Calculated properties

alpha-UO3 (P-3m1, no. 164), (10-10) surface plane, 19.5 Å thick layer; r²SCAN+D3(BJ); conduction band minimum below the vacuum level 5.7 eV
Be2MgP2 (P-3m1, no. 164), (10-11) surface plane, 14.0 Å thick layer; HSE06; conduction band minimum below the vacuum level 2.9 eV
NiPtBa2 (R3m, no. 160); PBEsol; density of electronic states g(E) within roughly 0.4 eV on either side of the Fermi level 0.904 states/eV per atom; spin polarization near the Fermi level -1.24 %; largest local magnetic moment (spin contribution) 0.129 μB
TaW2MoS8 (P1), neutral S vacancy (site 6 of 8), 24-atom cell, from the pure elements; PET-OMat-S (machine-learned potential) (remark: doubtful: it includes the strain energy of another functional's geometry); E_form 2.8 eV
LuO2 (C2/m, no. 12); MACE-MPA-0+D3(BJ) (machine-learned potential); shear modulus (VRH average) 70.87 GPa; Young's modulus (Voigt–Reuss–Hill average) 187.6 GPa; Hill-averaged Poisson ratio 0.324; longitudinal wave speed cL in a polycrystal 5.337 km s⁻¹; transverse wave speed cT in a polycrystalline solid 2.725 km s⁻¹; Debye temperature from elastic constants 397.0 K
Rh6SrAs4 (P-6m2, no. 187), neutral Rh vacancy (V_Rh) (11-fold site), pure-element reservoirs, 33-atom supercell; PBEsol; E_form 1.2 eV
Ca6IrAg5 (Cmmm), (010) surface, 7.6 Å film; HSE06 (remark: doubtful); electron work function 3.1 eV
Zn3CaGe2 (C2/m, no. 12), (110) surface plane, 7.8 Å thick layer; r2SCAN; average nearest-neighbor distance 2.576 angstrom; z_max − z_min of the slab's atomic positions 6.888 angstrom; closest atom–atom distance 2.390 angstrom
Ba3ScTi2O9 (P-3m1), neutral N interstitial, 30-atom cell; LDA (remark: doubtful); spin polarization near the Fermi level -0.31 %
Au2Y3Ge4 (C2/m, no. 12), (010) surface plane, 8.7 Å thick layer; TM; density of electronic states g(E) within roughly 0.2 eV on either side of the Fermi level 0.396 states/eV per atom
V5Cr (Cmmm), (100) surface, 6.2 Å film; r2SCAN; electron work function 4.8 eV
SrB2S4 (Cc, no. 9), substitutional Cl on the S site (Cl_S) (site 2 of 4), sublattice concentration 1/24; HSE06; lattice parameter a 6.551 angstrom; lattice parameter b 15.14 angstrom; unit-cell parameter c 6.150 angstrom; doped-site bond distance d_avg, averaged over the 2 nearest neighbours 2.396 angstrom; volume change per atom 0.767 %
ordered W0.5Mo0.5Ge2 (P4/mmm, no. 123); r2SCAN; cell volume per atom 15 Å^3/atom
Bi2Sc2La2P (I4/mmm, no. 139); PET-MAD-S 1.6 (machine-learned potential); lowest ω_opt(Γ) (< 0 if imaginary) 49.50 cm-1
Au3AgZn4 (R-3m), (11-20) surface, 6.6 Å film; optPBE-vdW; electron work function 4.8 eV
Cu2Rh5Mn (I4/mmm, no. 139); PBEsol; formation energy per atom 0.0 eV/atom
Ti3Hf2N4 (P-3m1, no. 164), substitutional Mn on the Ti site (Mn_Ti) (3-fold site), sublattice concentration 1/12; r2SCAN; lattice parameter a 3.096 angstrom; unit-cell parameter c 12.40 angstrom; doped-site bond distance d_avg, averaged over the 3 nearest neighbours 2.183 angstrom; volume change per atom -0.246 %
NbS2H, Te substituting for S in a sheet, 1 in 18; HSE06; lattice parameter a 3.322 angstrom; vertical distance between the top and bottom atoms 3.686 angstrom; doped-site bond distance d_avg, averaged over the 6 nearest neighbours 2.766 angstrom; relative variation of the area per atom 0.733 %
ZrHfAs2S2 (Imm2, no. 44), (100) surface plane, 7.1 Å thick layer; optB88-vdW (remark: doubtful: it includes the strain energy of another functional's geometry); γ_surf 1.5 J/m²
IrGe4 (P3121, no. 152), substitutional Pt on the Ir site (Pt_Ir), sublattice concentration 1/6; BLYP; density of electronic states g(E) within roughly 0.4 eV on either side of the Fermi level 0.232 states/eV per atom
GaIrTiMg (F-43m, no. 216); MACE-MPA-0+D3(BJ) (machine-learned potential) (remark: without LO-TO splitting); highest Γ-point phonon frequency 367 cm-1
Rh4Sc4Y5 (I4/m, no. 87), (101) surface plane, 3.9 Å thick layer; PBEsol; electron work function 3.0 eV
CuY2Mg2 (Ibam, no. 72), (100) surface plane, 12.7 Å thick layer; SevenNet-0 (machine-learned potential); γ_surf 0.9 J/m²
theta-TaN (P-6m2), Ba substituting for Ta, 1 in 18; AM05 (remark: doubtful: it includes the strain energy of another functional's geometry); energy of substitution 7.9 eV